At the r2SCAN+rVV10 level, tetragonal Ti₄N₅(130) surface [I4/m] shows a surface energy γ of 1.5 J/m^2.
According to r2SCAN meta-GGA, tetragonal PdThSi(103) surface [I4₁md] has a surface energy γ of 1.5 J/m^2.
According to r2SCAN meta-GGA, hexagonal NiHf₆Sb₂(21-30) surface [P-62m] (spin polarization neglected) has a surface energy γ of 1.8 J/m^2.
At the r2SCAN meta-GGA level, hexagonal GaFeU(21-31) surface [P-62m] shows a surface energy γ of 1.5 J/m^2.
At the r2SCAN+rVV10 level, AlB2-type Ga₂Ba(10-11) surface shows a surface energy γ of 0.8 J/m^2.
At the r2SCAN meta-GGA level, hexagonal AlV₃C₂(10-11) surface [P6₃/mmc] shows a surface energy γ of 2.4 J/m^2.
At the r2SCAN meta-GGA level, orthorhombic Fe₄Mn(010) surface [Fmmm] shows a surface energy γ of 2.1 J/m^2.
According to r2SCAN+rVV10, tetragonal Zr₃Si₂(221) surface [P4/mbm] has a surface energy γ of 2.3 J/m^2.
At the r2SCAN+U level, LTO NiLa₂O₄(111) surface shows a surface energy γ of 1.1 J/m^2.
Experimentally, GaAs (F-43m) has a surface energy of 0.73 J/m² (single crystal, (110) face, indentation bend fracture). At the r2SCAN meta-GGA level, wurtzite GaAs(10-10) surface shows a surface energy γ of 0.6 J/m^2.
At the r2SCAN meta-GGA level, pyrochlore Lu₂Ge₂O₇(211) surface shows a surface energy γ of 2.2 J/m^2.
At the r2SCAN+rVV10 level, tetragonal CuBaTe₂(001) surface [P4/nmm] shows a surface energy γ of 0.3 J/m^2.
At the r2SCAN meta-GGA level, orthorhombic Y₂Si(132) surface [Cmcm] shows a surface energy γ of 1.1 J/m^2.
At the r2SCAN meta-GGA level, monoclinic PtNiGd₂O₆(111) surface [P2₁/c] shows a surface energy γ of 1.6 J/m^2.
At the r2SCAN meta-GGA level, tetragonal Ni₄Si(121) surface [I4/m] (spin polarization neglected) shows a surface energy γ of 2.0 J/m^2.
According to r2SCAN meta-GGA, L11 CuPt(01-12) surface has a surface energy γ of 1.7 J/m^2.
At the RPBE level, tetragonal In₃BiSe₂(110) surface [I4/mmm] shows a surface energy γ of 0.1 J/m^2.
At the r2SCAN+rVV10 level, the (1-10) surface of Cu2HgSnTe2S2 [P1] (remark: may be polar) shows a surface energy γ of 0.5 J/m^2.
At the r2SCAN+rVV10 level, cubic Ca₃NF₃(310) surface [Pm-3m] shows a surface energy γ of 1.0 J/m^2.
According to r2SCAN meta-GGA, orthorhombic Hg₇CuRb₁₆F₃₂(110) surface [Pmmm] (remark: may be polar) has a surface energy γ of 0.4 J/m^2.
According to r2SCAN meta-GGA, barytocalcite BaCaC₂O₆(012) surface has a surface energy γ of 0.4 J/m^2.
According to r2SCAN meta-GGA, tetragonal Al₁₂La(001) surface [I4/mmm] has a surface energy γ of 0.9 J/m^2.
According to r2SCAN+rVV10, tetragonal SnLi₂SiS₄(110) surface [I-42m] has a surface energy γ of 0.5 J/m^2.
At the r2SCAN+rVV10 level, rhombohedral SnLiBr₃(11-23) surface [R3c] shows a surface energy γ of 0.2 J/m^2.